At the Boltzmann equation in PET-MAD, on a structure that the potential relaxed and DFT didn't level, Ba2ScTaO6 (Fm-3m) (temperature: 300) shows a coherence fraction κC/κL at 300 K (MLIP, BTE) of 4.88 %, a four-phonon scattering rate normalized to the total rate for heat-carrying phonons at 300 K (BTE with MLP force constants) of 11.1 %, a phonon mean free path at 50% cumulative lattice thermal conductivity at 300 K (BTE, machine-learning potential) of 16.4 nm, a phonon thermal conductivity along a at 300 K from the BTE with MLIP force constants of 7.68 W/mK, a bb component of the lattice thermal conductivity tensor at 300 K (BTE with MLIP force constants) of 7.68 W/mK and a κph ∥ c (300 K, BTE, ML potential) of 7.68 W/mK. At the r²SCAN+rVV10 level, Rb2AgGaAs2 (Ibam) shows a shear modulus of 13 GPa and a Young's modulus of elasticity of 35 GPa. At the strained cells' stresses (r²SCAN) level, Al5C3N (P63/mmc) shows a P-wave modulus (AMSET input) of 346 GPa. According to r2SCAN, the (110) face of NaAu3Hf2O6 (C2/m) has a surface energy σ of 0.83 J m⁻². According to r2SCAN, the (111) face of Ca2TaSi6N11 (P4bm) has a surface energy σ of 1.74 J m⁻². According to r²SCAN+rVV10, Sr9Y2O12 (Cmmm) has a mass per unit volume of 4.90 g cm⁻³, an energy relative to competing phases of 53 meV per atom and a cohesion energy of 5.81 eV/atom. At the G₀W₀@r²SCAN (with r²SCAN's spin-orbit coupling added) level, Sr8Be2GeSi5B4O28 (P1) shows a calculated smallest direct gap from G0W0 with spin-orbit coupling of 7.97 eV and a calculated G0W0+SOC direct–fundamental gap difference of 0.04 eV. According to r2SCAN, tetragonal BiOI has a net magnetic moment μ of 0.00 μB per atom. At the r²SCAN+DMFT at 600 K with a fixed double counting, paramagnetic, with an assumed rate for phonons level, LaMnB4 (Cmmm) (double counting: fixed, bands: r2scan, kelvin: 600) (remark: with mostly assumed scattering) shows a ρ(T = 600 K) calculated within DMFT of 176 μΩ·cm. Experimentally, CoAsS (Pca21) has a density of 6.33 g/cm³. According to r2SCAN, CoAsS (Pbca) has a mass per unit volume of 6.32 g cm⁻³ and a cohesion energy of 3.98 eV/atom. At the r²SCAN+rVV10 level, NOF3 (Pa-3) shows a net magnetic moment μ of 0.00 μB per atom. According to Boltzmann equation in r²SCAN+U, CuBeO2 (P42/mmc) (temperature: 300, grain: 20) (remark: without scattering by spins) has a directionally averaged κL at 300 K (BTE, r2SCAN+U) of 70.65 W/mK, a lowest directional κL at 300 K (r2SCAN+U, phonon BTE) of 44.19 W/mK, a κL,max/κL,min at 300 K from the r²SCAN+U phonon BTE of 1.90 and an average lattice thermal conductivity at 300 K for a grain size of 20 nm (r2SCAN+U) of 18.9 W/mK. According to r²SCAN+U, the (21-30) face of CuRhO2 (P63/mmc) has a surface energy σ of 1.50 J m⁻². According to r²SCAN+rVV10, the (121) face of CdAl2Te4 (Pmm2) has a surface energy σ of 0.43 J m⁻². According to r2SCAN, Pb4MnTi3O12 (I4mm) has a mass per unit volume of 8.10 g cm⁻³, an energy relative to competing phases of 33 meV per atom and a cohesion energy of 5.45 eV/atom. At the r²SCAN+rVV10 level, the (301) surface of MgBe4Se5 (P21) shows a surface energy σ of 0.59 J m⁻². According to r2SCAN, Hf2BeB3 (P6/mmm) has a compression modulus of 219 GPa. At the Boltzmann equation in PET-MAD, on a structure that the potential relaxed and DFT didn't level, Li2CuSb (F-43m) (temperature: 300) shows an isotropic average of the lattice thermal conductivity κl at 300 K from MLP-based BTE calculations of 4.41 W/mK, a maximum directional lattice thermal conductivity κ_lat at T = 300 K (BTE with MLIP force constants) of 4.41 W/mK, a min. principal κL (300 K, BTE, MLIP) of 4.41 W/mK, a lattice thermal conductivity anisotropy ratio κ_max/κ_min at 300 K (BTE, machine-learned potential) of 1.00, an average isotopically pure lattice thermal conductivity at 300 K (BTE, machine-learning potential) of 4.47 W/mK and a phonon ⟨Γ/ω⟩ at 300 K (MLIP, BTE) of 3.07 %. According to r2SCAN, Y3Ni2Be2Si4 (Immm) has an E_form of -0.76 eV/atom. According to r²SCAN+U, Sr3LaAgMn2O9 (Cc) has a mass per unit volume of 5.98 g cm⁻³, an energy relative to competing phases of 54 meV per atom and an electronic density of states at the Fermi level N(EF) of 0.17 per eV per atom. At the G₀W₀@r²SCAN level, Ta4GeSi7 (P3212) shows a G0W0 quasiparticle lifetime of electrons 2 eV above the Fermi level of 17.4 fs, a G0W0 electron inelastic scattering length at 2 eV of 5.0 nm, a G0W0 electron inelastic scattering length at 5 eV of 1.0 nm, a τh at 2 eV (G₀W₀) of 15.3 fs and a hole IMFP at 2 eV (G0W0) of 3.9 nm. At the r2SCAN level, the (110) face of Cu8GeS6 (Pmn21) shows an E_vac − E_VBM of 5.13 eV. According to r2SCAN, Bi2O2Te (C2/m) has a mass per unit volume of 8.40 g cm⁻³, an energy relative to competing phases of 77 meV per atom and a cohesion energy of 3.38 eV/atom. At the r2SCAN level, GaZr2NbO8 (I-42m) shows a cell volume per atom of 10.7 Å^3/atom. According to an independent-particle absorption spectrum (r²SCAN+rVV10, shifted to HSE06's gap), Mo16S31 (R3m) (gap: HSE06, wavelength: 589, thickness: 500) has a calculated absorption onset relative to the band gap of 0.10 eV, a RI at 589 nm of 4.04 and a birefringence at 589 nm of 1.294. At the r2SCAN level, Mg4ZrN3 (R-3m) shows an E_form of -0.98 eV/atom. At the r²SCAN+D4 level, Hf4AsN4Br2 (R-3m) shows a mass per unit volume of 8.94 g cm⁻³, an energy relative to competing phases of 27 meV per atom and an electronic density of states at the Fermi level N(EF) of 0.11 per eV per atom. According to r2SCAN, Hf4GaC2 (Cmcm) has a net magnetic moment μ of 0.00 μB per atom. According to r2SCAN, Ba4Ga10Sn13 (I-43m) has a net magnetic moment μ of 0.00 μB per atom. According to Eliashberg theory (on r²SCAN's linear response, with PBEsol's spin-orbit correction), TaNb2Sn (P-4m2) has a r2SCAN superconducting coherence length in the clean limit, including any spin-orbit correction of 6 nm, a r2SCAN λ⟨ω²⟩ with spin-orbit correction where applied of 351 meV² and a logarithmic average phonon frequency ω_log in r2SCAN, including any spin-orbit correction of 11.6 meV. At the r²SCAN+rVV10 level, CsTlAg2Mn6Te8 (Pmc21) shows a shear modulus of 7 GPa and a Young's modulus of elasticity of 20 GPa. At the Boltzmann equation in r²SCAN+U level, orthorhombic Bi2MoO6 (temperature: 300) shows a directionally averaged κL at 300 K (BTE, r2SCAN+U) of 1.64 W/mK, a lowest directional κL at 300 K (r2SCAN+U, phonon BTE) of 1.17 W/mK, a κL,max/κL,min at 300 K from the r²SCAN+U phonon BTE of 1.68, a mean fractional phonon linewidth ⟨Γ/ω⟩ at T = 300 K from r²SCAN+U of 4.7 % and an off-diagonal share of the phonon thermal conductivity at 300 K (Hubbard-corrected r2SCAN) of 35 %.